We ran RPBE on grain boundary diffusion of S along the Σ5 (210)[001] symmetric tilt grain boundary in fcc Cu (remark: the same calculation in r2SCAN missed its lab check) and found that its total activation energy for diffusion along [001] is 0.64 eV, its total activation energy for diffusion along [1-20] is 1.08 eV, its activation energy in the easiest direction minus the bulk value is -0.64 eV and its segregation-corrected activation energy difference, Q_gb + E_seg − Q_bulk (easiest direction) is -1.61 eV.